Simulation summary

amorphous In-Ga-Zn oxide (In:Ga:Zn = 1:3:2), O atom (bonded to 1 In and 2 Zn at 1.83 to 2.08 Å), defect-free, quenched sample 8 / r2SCAN meta-GGA (remark: such values missed their lab check; a learned potential made the glass) / ¹⁷O quadrupolar coupling constant C_Q 5.22 MHz / quadrupolar asymmetry 0.65
gas-phase dissociative ionization e⁻ + LaCl3(OMe2) → LaCl3⁺ + Me2O + 2 e⁻ / CCSD(T)//ωB97X-D3(BJ) (remark: not checked against measurements) / thermochemical threshold E<sub>th</sub>(0 K) 11.44 eV
wurtzite AlN, complex of Al-site Hf and Al-site Sc, charge 0, spin 1/2, about C1 symmetry, nucleus: Al with 4 N at 1.88 to 1.89 Å, 5.32 Å from the atom with the most spin / HSE06 hybrid DFT (remark: the isotropic part lacks core polarization) / principal ²⁷Al hyperfine coupling of smallest magnitude 17.2 MHz / intermediate-magnitude principal value of the ²⁷Al hyperfine tensor 17.2 MHz / ²⁷Al principal hyperfine constant A<sub>ii</sub> (largest in magnitude) 19.8 MHz
baddeleyite-type HfO<sub>2</sub>, complex of O-site C and Hf-site Sn, ground-state configuration in each charge state / HSE06 hybrid DFT (remark: not checked against measurements) / lowest diagonal component of the elastic dipole tensor in its principal axes, for charge state -2 and a Fermi level at the valence band edge (positive if it swells the crystal) 5.4 eV / P<sub>2</sub> (principal elastic dipole components ordered P<sub>1</sub> ≤ P<sub>2</sub> ≤ P<sub>3</sub>, positive = expansive), q = -2, E<sub>F</sub> = E<sub>VBM</sub> 10.3 eV / largest elastic dipole eigenvalue at charge -2, Fermi energy at the valence-band maximum (positive if the lattice expands) 19.9 eV
amorphous In-Ga-Zn-O (In:Ga:Zn = 2:3:1), In atom (bonded to 5 O; to 6 O without the defect; 3.30 Å from the defect) at interstitial H (charge -1; as H on metal; nearest metals In at 1.9 Å, In at 2.0 Å, Ga at 2.7 Å, In at 3.1 Å and Zn at 3.2 Å) / LAK on r2SCAN geometries (remark: such values missed their lab check, which had only other elements; a learned potential made the glass; usually not the lowest form at this charge; includes a lasting rearrangement of the glass) / nuclear quadrupole interaction constant C_Q(¹¹⁵In) -195 MHz
W in No. 229, ordered alloy formed by replacing 1 out of every 16 W atoms with Al, W<sub>15</sub>Al cell in Pm-3m, no net charge, uniaxial-stress tension in [100], other stress components zero / r2SCAN meta-GGA / volumetric strain at a tensile strain of 1% 0.4 % / volumetric strain at a tensile strain of 2.5% 1.1 % / volumetric strain at a tensile strain of 5% 2.1 % / volumetric strain at a tensile strain of 7.5% 3.0 % / volumetric strain at a tensile strain of 10% 3.7 % / volumetric strain at a tensile strain of 12.5% 4.3 %
Ru(0001), with a quarter layer of O in hcp hollows (2×2), band of the in-plane vibration of H bonded to three Ru (the lower in wavenumber of 2 such; one mode per cell) at the reacting site after the step MeOH → OMe* + H* (MeOH dissociates at a bond to H), A<sub>cell</sub> = 1.0 nm² / rev-vdW-DF2 (remark: such values missed their lab check in r2SCAN+rVV10; the product may have lower forms) / harmonic wavenumber 687 1/cm
monoclinic ZrO<sub>2</sub>, complex of Zr-site Ga and O-site N, charge +3, spin 1/2, on the O site with 3 Zr at a mean 2.09 Å, about C1 symmetry, nucleus: O with 1 N at 1.35 Å and 2 Zr at 2.19 to 2.31 Å, 1.35 Å from the atom with the most spin / r2SCAN on HSE06 geometries / e²qQ/h for ¹⁷O -12.6 MHz / Voronoi spin population of the atom 0.122 electrons
(0001) surface of β-Si<sub>3</sub>N<sub>4</sub> covered with NH<sub>2</sub> (6.0 nm⁻²) and NH (6.0 nm⁻²), reaction N-H* + SiHMe(OEt)2 → N-SiHMe(OEt)* + EtOH (first ligand exchange), lateral cell size 1.50 nm² / RPBE//r2SCAN+rVV10 (remark: r2SCAN+rVV10 missed its lab check on barriers; a higher saddle may lie on the way) / energy barrier relative to the adsorbed reactants 1.80 eV / TS energy relative to isolated reactants 2.09 eV / reverse barrier height measured from the adsorbed product state 0.89 eV / overall activation energy (maximum energy increase from any state to any later state, including desorption) 2.09 eV
dissociation of adsorbed H<sub>2</sub>O<sub>2</sub> into 2 adsorbed OH on Rh(111) at a Cl precoverage of 6.0 nm⁻², lateral cell area: 1.01 nm² / r2SCAN+rVV10//rev-vdW-DF2 (remark: the same calculation in rev-vdW-DF2 missed its lab check on clean surfaces' barriers; the saddle has no imaginary mode on a rigid slab; the saddle is mainly another motion than the bond's breaking; the slab's lower magnetic state isn't used; the clean surface's value is doubtful) / change in transition-state energy from the clean surface, with both energies relative to the gas 0.00 eV
second TS in the Ti-O bond-breaking reaction of the TiO<sub>2</sub> model cluster TiF<sub>3</sub>-OTi(OH)<sub>3</sub> with HF<sub>2</sub>⁻(aq), 3 further explicit waters, etchant at 1 mol/L, a path on which the metal first binds the new group; at this point: Ti-F forms and H transfer / B3LYP-D4/C-PCM / imaginary-mode frequency ν<sub>i</sub> (magnitude) 98 1/cm
amorphous In-Ga-Zn-O (In:Ga:Zn = 5:1:3), O atom (bonded to 2 In and 2 Zn; to 2 In and 3 Zn without the defect; 2.58 Å from the defect) at an O vacancy holding one H (charge -1; as H on metal; the missing O was bonded to 3 In and 1 Zn; nearest metals In at 2.0 Å, In at 2.0 Å, Zn at 2.3 Å, In at 2.5 Å and In at 3.7 Å) / HSE06 on r2SCAN geometries (remark: such values missed their lab check; a learned potential made the glass; it may ionize in a larger cell; metals trap two of the electrons, and in HSE06 such forms are almost never as stable as charge +1) / ¹⁷O quadrupolar coupling constant C_Q 2.09 MHz
wurtzite GaN in P63mc, Li on Ga's site next to O on N's site, charge 0, spin 1/2, about Cs symmetry, nucleus: Li with 2 N at 1.94 Å and 1 O at 2.01 Å, part of the defect, 2.43 Å from the atom with the most spin / HSE06 hybrid DFT / ⁷Li Fermi contact coupling A<sub>iso</sub> -6.21 MHz / lithium-7 axial hyperfine parameter (A∥ − a<sub>iso</sub>)/2 2.56 MHz / ⁷Li quadrupole coupling constant (QCC) -0.35 MHz / η<sub>EFG</sub> 0.76 / Voronoi spin population of the atom 0.022 electrons / PAW-sphere s spin population of the atom -0.001 electrons
clean Ir(111) surface, Cl atom (bonded to W) of intact adsorbed WOCl4, adsorption density 0.98 nm⁻² / r2SCAN on r2SCAN+rVV10 geometries (remark: partly dissociated, with a bond stretched by over 18%; at best metastable, as a reacted form is lower; a charge-transfer final state, so the main line may lie higher) / final-state Bader charge of Cl, including the core-hole charge 0.05 e / gain in QTAIM electron population of the adsorbate due to the core hole (exaggerates the charge transfer) 0.87
amorphous phase of GeS<sub>2</sub>, one HCl molecule / transition-state theory on r2SCAN on r2SCAN+rVV10 geometries (remark: not checked against measurements; a learned potential made the glass; for the intact gas, which may also react with the glass; may be too low, as a cell with no path isn't counted; uncertain by an order of magnitude or more; a real film may be far more permeable; in some cells the top is approximate, as no saddle converged) / log10 of the permeation coefficient in mol/(m·s·Pa) (low-pressure limit, 200 °C, median of 4 cells) -22.3 / log10 of the permeation coefficient in mol/(m·s·Pa) (low-pressure limit, 400 °C, median of 4 cells) -20.1
ordered Hf<sub>0.5</sub>Zr<sub>0.5</sub>O<sub>2</sub> in No. 7, complex of O-site N and Hf-site Ta, polar orthorhombic phase, Hf and Zr in alternate (001) planes, charge +1, spin 1/2, on the O site with 2 Hf and 1 Zr at a mean 2.11 Å, about C1 symmetry, nucleus: Zr with 6 O at 2.03 to 2.26 Å and 1 N at 2.28 Å, 2.28 Å from the atom with the most spin / PBEsol on HSE06 geometries (remark: this charge is never the stable one) / Voronoi spin population of the atom -0.005 electrons
diamond cubic Si in Fd-3m, Au on Si's site next to interstitial Fe, charge +1, spin 1, about Cs symmetry, nucleus: Si with 3 Si at 2.36 to 2.38 Å, 1 Au at 2.49 Å and 1 Fe at 2.57 Å, 2.57 Å from the atom with the most spin, mean of 2 alike / DD-PBE0 on HSE06 geometries (remark: may be spin-contaminated) / Voronoi spin population of the atom -0.037 electrons
NbN in P-6m2, dissolved Ti, rich limits set by the pure elements or spontaneous vacancies, ignoring other compounds / optB86b-vdW on r2SCAN geometries (remark: not checked against measurements; this route is in doubt) / Q<sub>int</sub> (equilibrium, Nb-rich, from the most stable site) 11.41 eV / Q<sub>int</sub> (equilibrium, N-rich, from the most stable site) 14.08 eV
amorphous SiO<sub>2</sub> surface model (OH coverage = 4.1 nm⁻²), band of the O-H stretch of hydrogen-bonded OH bonded to Si (the lower in wavenumber of 2 such; one mode per cell) at the reacting site before the step O-H* + O-Si(nPr)Cl2* → (O)2Si(nPr)Cl* + HCl (earlier: Si(nPr)Cl3 binds at O-H and loses Cl as HCl), A<sub>cell</sub> = 1.5 nm² / rev-vdW-DF2 (remark: not checked against measurements; one small patch, and a learned potential made the glass) / IR intensity per cell with the field normal to the surface 0.2 km/mol
2H-MoSe2 in P63/mmc, Li on Mo's site / HSE06 hybrid DFT / acceptor level (−/0) above E<sub>v</sub> 0.24 eV / acceptor level (−/0) below E<sub>c</sub> 1.17 eV / double acceptor level (2−/−) above E<sub>v</sub> 0.87 eV / double acceptor level (2−/−) below E<sub>c</sub> 0.55 eV
gas-phase reaction MoH2Cp2 + SiF(OSiH3)3 → MoH2CpF + Si(OSiH3)3(cyclo[CHCHCHCHCH]), second reactant: a molecular model of a fluoride; surface modeled: silica / transition-state theory with Eckart tunneling on r2SCAN-D4//ωB97X-D3(BJ) (remark: not checked against measurements) / log10 rate constant (cm3 molecule-1 s-1, 100 °C, high-P limit) -43.6 / log10 rate constant (cm3 molecule-1 s-1, 200 °C, high-P limit) -38.0 / log10 rate constant (cm3 molecule-1 s-1, 300 °C, high-P limit) -34.3 / log10 rate constant (cm3 molecule-1 s-1, 400 °C, high-P limit) -31.7
hydroxylated h-La<sub>2</sub>O<sub>3</sub>(0001) slab carrying 10.0 OH groups per nm², band of the bend of OH bonded to three La (the 3rd highest in wavenumber of 3 such; 2 modes per cell) at the reacting site after the step O-HfCl3* + H2O → O-HfCl2(OH)* + HCl (earlier: HfCl4 binds at O-H and loses Cl as HCl), A<sub>cell</sub> = 1.2 nm² / rev-vdW-DF2 (remark: such values missed their lab check in r2SCAN+rVV10; one of several forms of this termination; the product may have lower forms; less sure, as it couples to atoms that were held) / ω<sub>harm</sub> (intensity-weighted mean) 595 1/cm
an O vacancy with added Se near the interface of amorphous Al2O3 on amorphous InGaZnO4, 0.2 Å into the amorphous InGaZnO4 from interface 1 / r2SCAN meta-GGA (remark: one site in one model; the glass itself may hold the carrier; the passivant doesn't stay bonded at the defect; includes a wider rearrangement of the stack; its depth differs with its charge; the same calculation in HSE06 missed its lab check) / ε(+4/+2) − E<sub>VBM</sub>, a-InGaZnO<sub>4</sub> 1.40 eV
alpha-Al<sub>2</sub>O<sub>3</sub> in No. 167, complex of Al-site Mg and O-site N, charge +3, spin 1/2, about C1 symmetry, nucleus: O with 1 N at 1.34 Å and 2 Al at 1.90 to 2.10 Å, 1.34 Å from the atom with the most spin / HSE06 hybrid DFT / p-projected spin magnetization within the atom's PAW sphere 0.123 electrons